Computed values

| Compound | Symmetry | Case | Theory | Remark | Result |
|---|---|---|---|---|---|
| Ga2PSb | Cm, No. 8 | - | HSE | - | E_f -0.33 eV atom⁻¹ |
| BaMgOPo | P63mc, No. 186 | - | PBEsol+D3(BJ)-ATM+SOC | without LO-TO splitting | top zone-centre optical mode 624 cm⁻¹ |
| CuScSe2 | I-42d, No. 122 | - | GGA-PBEsol | doubtful | mean clamped-ion dielectric constant 9.277; orientationally averaged refractive index in the long-wavelength limit 3.046 |
| Zr2ZnAl3 | P63/mmc, No. 194 | - | GGA-PBEsol | - | cell volume per atom 17.0 Å³/atom |
| SiSn | P-6m2, No. 187 | - | WC | - | cell volume per atom 26.8 Å³/atom |
| AlPS3Se | P1 | -0.8% biaxial strain in the (001) plane | GGA-PBEsol | - | static dielectric constant κ 8.5 |
| ScIn3AlN5 | R3m, No. 160 | +1% uniaxial strain along [1-100] | HSE | - | computed band gap 1.45 eV |
| RhNiZn2 | P4/mmm, No. 123 | - | HSE | without LO-TO splitting | top zone-centre optical mode 268 cm⁻¹ |